crystal & case & method & remark & result \\
\hline
gaseous Sn(NMe2) & name: (dimethylamido)tin & binary-encounter-Bethe (BEB) theory on G0W0 levels//ωB97X-D3(BJ) & not checked against measurements & energy of the electron-impact ionisation cross-section maximum 62 eV \\
reaction Ru(EtCp)(dmpd)* + O* → Ru(CH3C(CH2)CHC(CH2)CH2)(EtCp)* + OH* on Ru(10-15) & dmpd: 2,4-dimethylpentadienyl & harmonic transition-state theory on RPBE//rev-vdW-DF2 & an adsorbate's ring lies on the surface, and has nearly left its metal; the barrier may be far too high, as the path may not begin at the reactant's lowest pose & 300 °C reverse rate constant per site at unit coverages, log10(k/s⁻¹) -13.6 \\
N vacancy near the interface of pseudomorphic Al0.5Ga0.5N on GaN(0001) & N-polar (000-1) GaN/Al0.5Ga0.5N interface 2, 4.1 Å into the Al0.5Ga0.5N, site with 2 Al and 2 Ga bonds & HSE06 & one site in one model & net spin moment, q = -1 0.00 μ_B; minimum Al-Ga distance across the vacancy (q = -1) 2.72 Å \\
vacancy-compensated Ga-doped Pca2₁ Hf0.5Zr0.5O2, Ga on 12.5% of cation sites and vacancies on 3.12% of O sites & uniform switching through the tetragonal structure, (001) film, ε_biax = -2%, one quasirandom Hf14Zr14Ga4O62 cell & r2SCAN+rVV10 & the tetragonal structure is distorted & average volume per cation in the transition-state structure 32.39 Å^3; calculated Eg (at the transition state) 3.35 eV \\
N diffusion into the stepped Ir(211) surface & N_ads → N_sub for the weakest-bound of 7 adatoms per cell (9.6 atoms nm⁻²), minimum-energy sites, subsurface site taken within the first 2.15 Å, coadsorbates staying on the surface & BEEF-vdW on rescaled rev-vdW-DF2 geometries & not checked against measurements; metastable, as a structure with two adatoms bonded lies lower & ZPE-uncorrected overall barrier 1.52 eV \\
Sb2Te3 & recoiling Te atom, tetradymite structure, PKA bonded to 6 Sb, 140-atom supercell at 0 K, r2SCAN+rVV10 lattice constants, recoil direction [-0.35 1 -0.65 0.03], 36° off the nearest bond direction, impact parameter 0.9 Å to the Te atom 4.2 Å ahead, single trajectory at a PKA energy of 10.9 eV & r2SCAN molecular dynamics & - & recoil atom displacement after 7.97 fs 0.32 Å; recoil atom displacement after 10.77 fs 0.43 Å; recoil atom displacement after 16.46 fs 0.66 Å; recoil atom displacement after 25.39 fs 0.99 Å; recoil atom displacement after 35.35 fs 1.32 Å; recoil atom displacement after 51.97 fs 1.74 Å \\
encounter complex in the gas-phase protolytic reaction of RuF5 with HI yielding RuF4I and HF & multiplicity = 4 & ωB97M-V//ωB97X-D3(BJ) & not checked against measurements & 298 K enthalpy referenced to the isolated reactants -80.2 kJ mol⁻¹ \\
surface reaction Al(N(CH3)2)(ads) + H(ads) → Al(ads) + HN(CH3)2(ads) on RuAl(110) with Al/Ru termination & - & r2SCAN+rVV10//rev-vdW-DF2 & the same calculation in rev-vdW-DF2 missed its lab check; the saddle is only one stage's, and another may be higher; DFT didn't follow the whole path; the slab's lower magnetic state isn't used & ETS − EIS, with the reactants adsorbed separately as the initial state 1.48 eV \\